Calculated properties

formula & case & method & remark & stable charge state at the VBM of amorphous InGaZnO$_4$ [e] & defect charge state with the Fermi level at the conduction band edge of amorphous InGaZnO$_4$ [e] \\
\hline
an O vacancy with added N near the interface of amorphous SiO2 on amorphous InGaZnO4 & 3.1 Å into the amorphous InGaZnO4 from interface 2 & TASK & one site in one model; shallow levels aren't counted; the passivant doesn't stay bonded at the defect; includes a wider rearrangement of the stack; a more oxidized form may be more stable; its depth differs with its charge & 5 & -1 \\